First-principles data

compound	symmetry	case	theory	remark	result
TlScO2	Ima2	-	HSE06	-	theoretical direct band gap 3.762 eV
C$_{4}$S$_{6}$	No. 14	(010) biaxial strain, ε = -1%	TASK	doubtful	m$_{e}$* 2.25 m_e
AlNbF$_{3}$	No. 221	in the unit cell of NbGaF$_{3}$	r²SCAN	-	nearest-neighbor distance averaged over all atoms 2.295 Å; avg. NN distance at the Al site (12 neighbors) 2.997 Å
Sr$_{2}$Ca$_{2}$AsBiO	No. 107	-	HSE06	-	theoretical electronic band gap 1.55 eV
Pb$_{2}$HgCa$_{4}$	No. 166	-	LDA	-	cell volume per atom 29.4 Å3/atom
Pt$_{4}$Mo	No. 87	(001) biaxial strain, ε = -1.2%	GGA-PBEsol	-	electronic DOS in a window of about ±0.2 eV centered on the Fermi energy 0.898 states/eV per atom; strain energy 5.732 meV per atom; mean biaxial stress (tension positive) -5.171 GPa
Pb$_{2}$Sn$_{5}$Si$_{3}$	No. 44	-	r²SCAN	-	lattice constant a 4.359 Å; unit-cell parameter b 4.446 Å; lattice constant c 32.22 Å; calculated density 5.808 g/cm³; nearest-neighbor distance averaged over all atoms 2.688 Å; minimum first-shell distance around Sn 2.631 Å
HfVS₂Se₂	P3̄m1	in the unit cell of HfTaS₂Se₂	rVV10	-	electronic DOS in a window of about ±0.2 eV centered on the Fermi energy 0.310 states/eV per atom; degree of spin polarisation around E$_{F}$ 80.94 %; G$_{H}$ 19.85 GPa; E$_{VRH}$ 49.22 GPa; C$_{11}$ 108.2 GPa; C$_{12}$ 30.40 GPa
SbTlF6	R-3	-	LDA	-	theoretical electronic band gap 4.20 eV
TlTmTe$_{2}$	No. 166	-	optB86b-vdW+U+SOC	not the ground state; doubtful: the run may have ended in a false, metastable or unconverged electronic or spin state	net magnetic moment μ 0.44 Bohr magnetons per atom
C18H8S4	P21/c	-	rVV10	-	m$_{e}$* 2.06 m_e
C4Br2F6Te	C2/c	-	AM05	-	m$_{e}$* 3.26 m_e
Pb3MgSe4	I4/mmm	-	GGA-PBEsol	-	k at 193 nm 1.848
C$_{16}$H$_{10}$ZnN$_{4}$O$_{2}$	No. 2	at 6 GPa	r²SCAN	-	theoretical electronic band gap 2.36 eV
MnRaTeO$_{6}$	No. 149	at 6 GPa	BEEF-vdW	-	maximum local spin moment 2.724 μB
C18H10Br2N2O4	P21/c	at 1 GPa	r2SCAN+D3(BJ)	doubtful: the cell's symmetry or starting geometry may have kept it from a lower structure	min. optical phonon freq. at Γ (imag. as negative) 31.71 cm⁻¹